r²SCAN+rVV10 run on K2ScHCl6 (C2/m) finished: average electron effective mass = 8.80 m_0
r²SCAN+rVV10 run on C5H11F4N2P (P-1) finished: hole mass along an axis tilted 24° from [11−1] = 2.4 m_0, hole mass along an axis tilted 8° from [1−11] = 12 m_0
r2SCAN meta-GGA run on La2Cu3AgAs4 (P-4m2) finished: reflectance (λ = 450 nm) = 52 %, reflectance (λ = 550 nm) = 50 %, reflectance (λ = 633 nm) = 51 %, reflectance (λ = 650 nm) = 50 %
r2SCAN meta-GGA run on Fe8Ge2B3 (Pmmn) finished: volume magnetization μ_0M = 1.52 T, P(E_F) = -39 %
r²SCAN+rVV10 run on Mg2In3Bi4 (C2/m) finished: V/N = 29 Å³/atom
r2SCAN meta-GGA run on Co2ZnC (R-3m) finished: average interband ε₂ between 800 and 2500 nm = 29
r2SCAN meta-GGA run on IrCuZn3 (C2/m) finished: reflectance (λ = 450 nm) = 51 %, reflectance (λ = 550 nm) = 56 %, reflectance (λ = 633 nm) = 57 %, reflectance (λ = 650 nm) = 58 %
r2SCAN meta-GGA run on scandium digermanide (I41/amd) finished: bare Drude plasma energy = 5.08 eV, lowest bare plasma energy over all polarisations = 2.98 eV, energy of the lowest plasmon mode = 17.18 eV, plasmonic FOM (−Re ε/Im ε) at 633 nm = 0.23, opaque-surface solar absorptance α_sol = 37 %, VLT (10 nm film) = 24 %